Calculated properties

Q: What does r2SCAN meta-GGA give for LaNiO$_3$ (space group R$\bar{3}$c)?
A: The density of states within about 0.4 eV of the Fermi level is 0.274 states/eV per atom.

Q: What does GGA-PBEsol give for UOs$_2$Si$_2$ (space group C2/m)?
A: The density of states within about 0.4 eV of the Fermi level is 1.199 states/eV per atom and the largest spin moment on one atom is 1.398 μB.

Q: What does DFT-LDA give for a neutral Ge vacancy (VGe) (7-fold site) in Ru$_3$Ge$_7$ (space group Im$\bar{3}$m) (40-atom supercell)?
A: The density of states within about 0.4 eV of the Fermi level is 0.407 states/eV per atom.

Q: What does r2SCAN+SOC give for a Nb-on-Ti substitution (NbTi) (3-fold site) in Ti$_2$WC$_2$ (space group R3m) (1 out of 14)?
A: The density of states within about 0.4 eV of the Fermi level is 0.271 states/eV per atom.

Task: estimate the rSCAN result for trigonal BaSi$_2$.
Answer: density of states within about 0.4 eV of the Fermi level 0.308 states/eV per atom

Task: estimate the DFT-LDA result for a Zn-on-Ga substitution (ZnGa) in Sr$_2$Au$_3$Ga (space group Pmm2) (1 out of 4).
Answer: density of states within about 0.4 eV of the Fermi level 0.501 states/eV per atom

Q: What does HSE06 hybrid DFT give for a neutral Zn-on-In antisite in Au2Zn2In (space group I4/mmm) (25-atom cell)?
A: The density of states within about 0.4 eV of the Fermi level is 0.285 states/eV per atom.

Task: estimate the rev-vdW-DF2 result for CaYPd$_5$Si$_2$ (space group P4/mmm).
Answer: density of states within about 0.4 eV of the Fermi level 0.469 states/eV per atom

Q: What does WC give for Zr2Ru3NiGe3 (space group Amm2)?
A: The density of states within about 0.4 eV of the Fermi level is 0.662 states/eV per atom.

Task: estimate the GGA-PBEsol result for a Hf-on-Au substitution (HfAu) in Au$_3$Cu (space group Pm$\bar{3}$m) (doped with 3.7% hafnium).
Answer: density of states within about 0.4 eV of the Fermi level 0.310 states/eV per atom

Task: estimate the r2SCAN meta-GGA result for CaLa2Pt2 (space group P4/mbm).
Answer: density of states within about 0.4 eV of the Fermi level 0.773 states/eV per atom

Task: estimate the optPBE-vdW result for a neutral Nb vacancy in TiNbZnSn (space group Pmmm) (32-atom cell).
Answer: density of states within about 0.4 eV of the Fermi level 0.582 states/eV per atom